DFT results

Calculations on the (001) NiSm2Sb4 surface in #115 with RPBE yield a RPBE ΔE_ads(*C) of 3.41 eV, a CH3 adsorption energy (RPBE) of 0.88 eV and an E_ads(C) − E_ads(CH3) (RPBE) of 2.53 eV.